Simulation summary

When Ca3ZnO4 (space group Cmmm) ([001] axis strained uniaxially by -0.8%) is calculated with r²SCAN, the maximum first-shell Zn–neighbour separation r_max is 2.369 Å and the mean transverse strain ε_trans is 0.288 %.